First-principles data

reaction SiN(C(CH3)(NCH3))(CH3)* → Me-amd* + Si* on Si-terminated CoSi2(111), Me-amd: N,N'-dimethylacetamidinate by rev-vdW-DF2 (remark: not checked against measurements) -> reaction energy (each species adsorbed separately) 0.47 eV
the reaction Ru(EtCp)(dmpd)* → Ru(CH3C(CH)CHC(CH2)CH3)(EtCp)* + H* on Ru(10-15), dmpd: 2,4-dimethylpentadienyl by optB88-vdW//rev-vdW-DF2 (remark: this method puts whole depositions too far uphill) -> reaction energy (each species adsorbed separately) -1.31 eV
amorphous In-Zn-O with In:Zn = 1:3, Zn atom (bonded to 4 O at 1.97 to 2.03 Å), defect-free, quenched sample 1 by HSE06 on r2SCAN geometries (remark: such values missed their lab check; a learned potential made the glass; the sign means little, as η is near 1) -> quadrupole coupling C_Q of ⁶⁷Zn 15.3 MHz
Al(CH₃CH(CH₂)CH₃)2* + TaCl₅* → Al(CH₃CH(CH₂)CH₃)2Cl* + TaCl₄* on the Al-terminated Al₃Ta(110) surface by harmonic transition-state theory on rev-vdW-DF2 (remark: this method missed its lab check on barriers; a pose with a barely broken bond is lower; the program warned about an electronic state) -> log10 of the backward rate constant in s⁻¹ (300 °C, per site at unit coverages) -0.2
non-crystalline Si₃N₄ with surface concentrations [NH₂] = 4.3 nm⁻² and [NH] = 4.3 nm⁻², etch step (*N)3SiF + HF(g) → (*N)2SiF2 + *NH (HF breaking the Si-N back bond, with a neighbouring group of the surface as the proton's relay), at the Si that starts bonded to F at 1.61, N at 1.74, N at 1.74 and N at 1.75 Å, whose 1.74 Å bond breaks, 1.16 nm² cell by HSE06-D3(BJ)//r2SCAN+rVV10 (remark: its edge-sharing tetrahedra may be unusually reactive; one patch of a glass that a learned potential made; one site of one small amorphous model; the surface is metastable, as it has a lower form) -> theoretical gap of the thin slab with its surface states (with the products adsorbed) 4.71 eV
SiH2Cl2 adsorbed on a free sheet of graphene, coverage 0.77 per nm², intact by r2SCAN+rVV10 (remark: not checked against measurements) -> adsorption energy (negative if bound) -0.33 eV
InGaZnO₄ [P2/m, monoclinic], defect pair of the O self-interstitial and Al incorporated on the Ga sublattice (Oᵢ–Al_Ga), Ga and Zn ordered in rows, charge +1, spin 1/2, about Cs symmetry, nucleus: O with 1 O at 1.31 Å, 1 Al at 1.95 Å and 1 In at 2.36 Å, part of the defect and with the most spin by PBEsol on HSE06 geometries (remark: the sign means little, as η is near 1) -> quadrupole coupling eQVzz/h of ¹⁷O -13.2 MHz
amorphous AlOF (a-AlOF), reaction Al(Me2amd)2* + F* + H(Me2amd)(g) → Al(Me2amd)3* + HF(g) (Me2amd = N,N'-dimethylacetamidinate) at a top Al atom (originally bonded to 4 F and 2 O), in a rebuilt form of the surface, 1.39 nm² cell by r2SCAN+rVV10 (remark: not checked against measurements; a state may be metastable; one site of one small amorphous model) -> reaction energy of the ligand's uptake 1.46 eV
the aqueous cleavage of the Si-O bond of Si(OH)3-OGa(OH)2(H2O) (a cluster model of a silicate of Ga) by H3PO4, 3 further explicit waters, etchant at 1 mol/L, associative path by r2SCAN-D4/SMD//B3LYP-D4 (remark: this method missed its lab check; in ωB97M-V/SMD it lies below a neighboring minimum, so is no barrier from that side; includes the metal's uptake of water; the metal may hold too few waters; forms with a further bridge, which can be much lower, were left out) -> Gibbs energy of the second transition state relative to the separated reactants (Si-O breaks, 25 °C) 21.9 kJ/mol
solid CdCl2, layered structure, space group R-3m, 1 formula unit per primitive cell by rev-vdW-DF2 -> density 4.026 g/cm³, lattice constant a 3.866 Å, lattice constant c 17.527 Å, lowest optical phonon wavenumber at Γ 124 cm-1
wurtzite ZnO [P63mc], Si on Zn's site next to a vacancy of Zn, charge +2, spin 1, about Cs symmetry, nucleus: Si with 4 O at 1.62 to 1.68 Å, part of the defect, 4.85 Å from the atom with the most spin by PBEsol on HSE06 geometries (remark: the isotropic part lacks core polarization) -> isotropic ²⁹Si hyperfine coupling a 0.24 MHz, axial ²⁹Si hyperfine coupling b (A∥ = a + 2b) -0.06 MHz
monoclinic HfO₂ [P2₁/c, monoclinic], defect pair of N incorporated on the O sublattice and C incorporated on the O sublattice (NO–CO), charge +2, at a 3-fold site of O, C1 symmetry, local vibrational mode: the only one, mainly a stretch of N-C by DFT (r2SCAN) -> share of the mode's kinetic energy (on the defect's C) 0.55, share of the mode's kinetic energy (on the defect's N) 0.46